Computed values

- pristine TiN(100), reaction [C7H8N]* + MoCl5 → Cl* + [C7H8N]MoCl4* at a full inhibitor layer of p-toluidine (bound by toluidine → C7H8N* + ½ H2; 5.6 per nm²), less one molecule per cell,, 1.78 nm² cell, gas at 10 Pa: transition-state theory on optB88-vdW//r²SCAN+rVV10 (remark: not checked against measurements; each molecule is taken to wait as the bound ion; from a constrained structure, not a true saddle; in the adsorbed product the ligand only bridges to the surface; the top may be a constrained point on the way into the layer; the top of the way in, as none of the reaction's own was located; with estimated vibrations) log10 of the reverse rate constant in s⁻¹ at 400 °C 2.4